Calculated properties

[r2SCAN+D4] orthorhombic lithium sulphide (Li₂S) [Pnma, No. 62]: magnetization M = 0.0 Bohr magnetons per atom
[r2SCAN] orthorhombic KBa₂Ta₃O₁₀ [Amm2, No. 38]: magnetization M = 0.0 Bohr magnetons per atom
[r2SCAN+rVV10] tetragonal LaIrPtSi₂ [I4̄m2, No. 119]: magnetization M = 0.0 Bohr magnetons per atom
[r2SCAN] rhombohedral Sc₂NH [R3̄m, No. 166] (remark: the magnetic order is undecided): magnetization M = 0.1 Bohr magnetons per atom